{"compound": "one chromium atom on an unsupported 1T-phase ZrS2 monolayer with one sulfur vacancy on the upper side", "system": "where it lands from below", "method": "r²SCAN+rVV10", "remark": "the spin state depends on the k-mesh", "Hirshfeld magnetic moment of Cr [Bohr magnetons]": 3.61, "M_tot [Bohr magnetons]": 2}
{"compound": "single Cr atom on S-deficient freestanding monolayer 1H-TaS2, one S atom removed from the top surface", "system": "where it lands from above", "method": "rev-vdW-DF2", "remark": "the spin state depends on the k-mesh", "Hirshfeld magnetic moment of Cr [Bohr magnetons]": 3.28, "M_tot [Bohr magnetons]": 2.89}
{"compound": "one Cr atom on free-standing pristine graphene, at 6% biaxial tension", "system": "where it lands", "method": "r²SCAN+rVV10", "remark": "the spin state depends on the k-mesh", "Hirshfeld magnetic moment of Cr [Bohr magnetons]": 4.85, "M_tot [Bohr magnetons]": 4.97}